Computed values

rhombohedral SbInF6 (space group R-3); GAM (remark: doubtful: it relaxed to a cell whose proportions differ from the given one's by over 8%); electron effective mass 0.64 electron masses
TaW4 (space group I4/m); HSE; density of states within about 0.2 eV of the Fermi level 0.295 states/eV per atom; shear modulus (Hill average) 140.6 GPa; Young's modulus (Hill average) 365.4 GPa; elastic constant C11 496.4 GPa; elastic constant C12 221.0 GPa; elastic constant C13 194.2 GPa; vs experiment: Ta0.2W0.8 (alloy, Im-3m): Young's modulus 321 GPa (polycrystal, powder metallurgy, read from smoothed curve)
monoclinic Al2TaC2 (space group C2/c); HSE; elastic Debye temperature 495.6 K
Ba3ScFe2O9 (space group P-3m1); CHGNet 0.3.0 (machine-learned potential); elastic constant C44 42.36 GPa; Poisson's ratio (Hill average) 0.304; longitudinal speed of sound in a polycrystal 5.295 km/s; transverse speed of sound in a polycrystal 2.810 km/s; elastic Debye temperature 392.0 K